DFT results

When t-phase (P42/nmc) ZrO2 with an uncompensated O-vacancy concentration of 4.69% of O sites (Zr32O61 supercell, cell shape and volume relaxed to zero stress) is calculated with r2SCAN+rVV10 (remark: not checked against measurements), the minimum pseudocubic lattice parameter is 5.073 Å, the second-longest pseudocubic lattice parameter is 5.074 Å and the longest cell edge in the pseudocubic setting is 5.183 Å. We ran a collision-limit estimate on CCSD(T)//PBE0-D3(BJ) on the gas-phase reaction Co(acac)(CO)2 → Co(acac)(CO) + CO (acac: acetylacetonato) (remark: not checked against measurements; a ground state's spin is unsure; the program warned about an electronic state) and found that its log10 of an upper bound on the high-pressure rate constant in s⁻¹ at 200 °C is 7.4, its log10 of an upper bound on the high-pressure rate constant in s⁻¹ at 300 °C is 9.2 and its log10 of an upper bound on the high-pressure rate constant in s⁻¹ at 400 °C is 10.4. When HfCl4 adsorbed on a full inhibitor layer of butanethiol (bound by BuSH → C4H9* + S* + ½ H2; 2.7 per nm²), less one molecule per cell, on clean W(110) (slab cell with a surface area of 1.48 nm²) is calculated with r2SCAN+rVV10 (remark: not checked against measurements), the adsorption energy for molecular (undissociated) adsorption, negative if favourable is -2.16 eV. We ran HSE06 (relaxed in HSE06) on O vacancy in amorphous Ga–Zn–O with a cation ratio Ga:Zn of 2:1 (168-atom model no. 6) (remark: a learned potential made the glass; not checked against measurements; the RPA puts such levels lower in energy; corrected for the glass's own relaxation) and found that its E_CBM − ε(+2/0), each charge state in its own ground-state site is 0.69 eV. We ran hybrid DFT (HSE06) on P42/nmc-phase ZrO2 with 12.5% V cation substitution compensated by vacancies on 3.12% of the cation sites (relaxed lattice parameters and positions (zero stress), one Zr27V4O64 SQS, no configurational averaging) (remark: not checked against measurements; the tetragonal cell is distorted, and is tetragonal only on average) and found that its calculated Eg (counting any defect levels) is 3.85 eV. We ran DFT (r2SCAN) on an O atom (neighbours Zn at 1.93 Å (which has 4 O), Ga at 1.96 Å (6 O), In at 2.16 Å (4 O), Ga at 2.24 Å (5 O); 4.01 Å from the defect) at an O vacancy holding one H (charge 0; as H on metal; the missing O was bonded to 2 In, 1 Ga and 1 Zn; nearest metals Zn at 2.1 Å, In at 2.2 Å, In at 2.2 Å, Ga at 2.2 Å and Zn at 3.4 Å) in a-InGaZnO (In:Ga:Zn = 2:1:3) (remark: not checked against measurements; a learned potential made the glass; this form is never the stable one in HSE06) and found that its ¹⁷O Fermi contact term is -26.3 MHz, its ¹⁷O HFC tensor principal value of least magnitude is -10.1 MHz, its intermediate-magnitude principal component of the oxygen-17 hyperfine interaction is -10.2 MHz and its oxygen-17 principal hyperfine parameter A of largest magnitude is -58.5 MHz. We ran PBEsol + non-self-consistent spin-orbit coupling on rescaled r2SCAN geometries on a freestanding 0.68 nm (110) film of cubic Ir (space group Fm-3m) (slab of 5 atomic layers, ordered H adlayer (9.5 atoms/nm²) on the top surface) (remark: functionals differ widely on its moments) and found that its electronic density of states D(EF) per atom of the conducting material is 1.62 states/(eV atom). When Rh thermal ALD process CpRh(CO)2/H2O2 on Rh(111) (doses: 10 Pa for 2 s then 100 Pa for 10 s, with 5 s purges) is calculated with a mean-field microkinetic model on optB88-vdW//rev-vdW-DF2 (worse than guessing on published processes) (remark: this model missed its lab check; depends on steps whose barriers are unknown; the model has no sink for the precursor's carbon, so any that stays limits growth), the ALD window lower temperature limit, 50–400 °C scan is 200 °C. When Cl_P in free-standing monolayer phosphorene is calculated with r2SCAN+rVV10 (remark: such values missed their lab check), the acceptor ionization energy (1−/0) is 1.29 eV, the E_CBM - E(1−/0) is -0.26 eV and the position of the 0/-1 defect transition level relative to E_vac is -3.90 eV. When the etch step (*O)2SiF2 + MeOH(g) → (*O)SiF2(OCH3) + *OH (MeOH breaking the Si-O back bond; once the site has reacted with 1 HF) on OH-functionalized amorphous SiO2 at 4.1 OH/nm² (cleavage of the 1.61 Å bond of the Si initially coordinated by F at 1.57 and 1.58 Å and O at 1.59 and 1.61 Å, cell area 1.45 nm²) is calculated with transition-state theory on rev-vdW-DF2//r2SCAN+rVV10 (remark: r2SCAN+rVV10 missed its lab check on barriers; a higher saddle may lie on the way; one patch of a glass that a learned potential made; one site of one small amorphous model; the surface is metastable, as it has a lower form), the log10 of the reaction rate per free site in s⁻¹ from the gas phase at 1 Torr and 250 °C is -4.6, the log10 of the reaction rate per free site in s⁻¹ from the gas phase at 1 Torr and 600 °C is -2.0, the log10 of the rate constant in s⁻¹ for passage from the adsorbed state through the TS at 25 °C is -11.5, the log10 of the rate constant in s⁻¹ for passage from the adsorbed state through the TS at 250 °C is -1.5 and the log10 of the rate constant in s⁻¹ for passage from the adsorbed state through the TS at 600 °C is 3.8. When a freestanding (110)-oriented nonpolar Pbcn ZrO2 thin film with a thickness of 4 cation layers (indices for (a, b, c) = (5.0, 5.6, 5.2) Å, 2 H2O(ads) per 39 Å² on each side) is calculated with r2SCAN+rVV10 (remark: not checked against measurements; the Pbcn crystal isn't quite a minimum; it may have no barrier to the lower form; only metastable), the layer-averaged cation Bader charge (cation layer 1 from the surface, mean of top and bottom) is 2.68 e and the layer-averaged cation Bader charge (cation layer 2 from the surface, mean of top and bottom) is 2.68 e. We ran HSE06 (partly with r2SCAN force constants) + T-matrix and Boltzmann transport on oxygen vacancies in rhombohedral GaInO4Zn (space group R3m) (1 × 10²⁰ cm⁻³ defects of charge +2 on oxygen sites surrounded by 1 Ga and 3 In, ordered structural model, phonon scattering by carriers ignored, mean over crystal directions) (remark: the same calculation in r2SCAN missed its lab check on dopants that give free carriers; the defect's scattering is probably a little low; the real, disordered material conducts heat much less well; a lower structure may have been missed; this charge state may not be the stable one) and found that its κ_lat(200 K) is 34.8 W/mK, its κ_lat(400 K) is 15.6 W/mK and its κ_lat(600 K) is 10.2 W/mK.